Computed values

compound  symmetry  case  theory  result
YZrNbO6  #13  -  DFT-r2SCAN  magnetic moment per atom 0.00 μB per atom
Hf6AgHg  #200  (210) surface  r2SCAN+rVV10  E_vac − E_F 3.92 eV
AgHfF7  #4  -  r2SCAN+rVV10  cell volume per atom 12.8 Å^3/atom
Sc2Zr3CoNi4Sn5  #5  -  DFT-r2SCAN  formation energy per atom -0.64 eV atom⁻¹
BaSi6ON8  Imm2  interstitial Ar  the study of a defect (r2SCAN, against HSE06's band edges)  formation energy of the defect with the Fermi level at mid-gap, under growth conditions that favour it 4.38 eV; interstitial formation energy at mid-gap (elemental reference) 4.38 eV
TlTa2S4  #26  -  DFT-r2SCAN  incompressibility 58 GPa
Nb13Co11Ge12  Pm  compare: mixture  RPBE against the same mixture relaxed again  energy above the competing-phase mixture (RPBE) 89 meV per atom
NaSr4YAlCm(BO3)6  #1  -  DFT-r2SCAN  cell volume per atom 11.9 Å^3/atom
SiS2  #142  (100) surface  DFT-r2SCAN  surface energy per unit area 0.54 J/m^2
Ca2MnIn2As2Te2  #194  -  r2SCAN+rVV10  incompressibility 52 GPa
Cs2Ba4Sc20Hf2Ge6N17  #139  -  DFT-r2SCAN  E_compound − E_competing phases 100 meV per atom; total density of states (TDOS) at E_F 0.13 per eV per atom
CeTi2O6  #12  element: O, temperature: 1200, vacancies: 2  PET-OMat corrected by r2SCAN+U, by classical dynamics  log₁₀ of the oxygen self-diffusion coefficient (or its upper limit) from molecular dynamics with a DFT-corrected interatomic potential at 1200 K with 2% of O sites vacant -7.13 cm²/s; base-10 logarithm of the partial ionic conductivity of oxygen at 1200 K with 2% of O sites unoccupied (value or upper bound) -1.43 log₁₀ of S/cm; Arrhenius barrier E_act for O diffusion at a vacancy fraction of 2% on O sites, by MD with a DFT-corrected force field 0.62 eV